{"formula": "TiNbF6", "sg": "P-1", "xc": "r²SCAN+U", "V/N [Å³ per atom]": 16.1}
{"formula": "(CH4ON2)2(As4O6)", "sg": "P-4m2", "xc": "HSE06+D3", "V/N [Å³ per atom]": 18.5}
{"formula": "Nb3K2SbO11", "sg": "P1", "xc": "DFT (r2SCAN)", "V/N [Å³ per atom]": 12.5}
{"formula": "Ni3InP5", "sg": "Pm", "xc": "r²SCAN+rVV10", "V/N [Å³ per atom]": 14.5}
{"formula": "RbInGeCl6", "sg": "P21/c", "xc": "DFT (r2SCAN)", "V/N [Å³ per atom]": 29.5}
{"formula": "barium manganese aluminum nitride (Ba2MnAlN3)", "sg": "P-1", "xc": "DFT (r2SCAN)", "V/N [Å³ per atom]": 17.0}
{"formula": "tin vanadium oxide (Sn2VO6)", "sg": "Pnma", "xc": "r²SCAN+U+rVV10", "V/N [Å³ per atom]": 11.6}
{"formula": "BaTiP2", "sg": "R-3m", "xc": "DFT (r2SCAN)", "V/N [Å³ per atom]": 22.8}
{"formula": "thallium iron telluride (TlFeTe2)", "sg": "I-4m2", "xc": "r²SCAN+rVV10", "V/N [Å³ per atom]": 30.3}
{"formula": "titanium tantalum oxide (TiTa3O6)", "sg": "R-3", "xc": "r²SCAN+U", "V/N [Å³ per atom]": 13.0}
{"formula": "MoWBeZnN4", "sg": "R3m", "xc": "DFT (r2SCAN)", "V/N [Å³ per atom]": 9.7}
{"formula": "YAlAs2", "sg": "P21/c", "xc": "r²SCAN+rVV10", "V/N [Å³ per atom]": 23.9}